First-principles data

V_O in low-density a-InGaZnO4 (4.75 g/cm³), sample #7, 168 atoms by HSE06 (relaxed in HSE06) + transition-state theory with r2SCAN prefactors (remark: a learned potential made the glass; not checked against measurements) → log10 of the defect's diffusivity in cm²/s (at 100 °C, Fermi level at the conduction band minimum, with trapping at charge 0) -32.2, log10 of the defect's diffusivity in cm²/s (at 200 °C, Fermi level at the conduction band minimum, with trapping at charge 0) -26.0, log10 of the defect's diffusivity in cm²/s (at 300 °C, Fermi level at the conduction band minimum, with trapping at charge 0) -21.9, log10 of the defect's diffusivity in cm²/s (at 400 °C, Fermi level at the conduction band minimum, with trapping at charge 0) -19.1